## Zn₃SSe₂ (space group No. 156), neutral zinc monovacancy (next to 1 S and 3 Se), 24-atom cell
DFT-PBE results
average outward displacement of the defect's nearest neighbors: -0.074 angstrom
maximum displacement of a host atom from its unrelaxed position: 0.087 angstrom

## AgCa (001) surface (space group No. 63), 4.6 Å film
MACE-MPA-0 (machine-learned potential) results
surface formation energy: 0.6 J/m²

## half-Heusler PtYSb
LAK results
remark: doubtful: it includes the strain energy of another functional's geometry
ΔEf: -1.3 eV per atom

## MnVB₂ (space group No. 38)
DFT-PBEsol results
unit-cell parameter a: 2.922 angstrom
length of lattice vector b: 2.986 angstrom
c: 7.729 angstrom
mass per unit volume: 6.279 g/cm^3
avg. NN distance rNN: 1.975 angstrom
closest atom–atom distance: 1.772 angstrom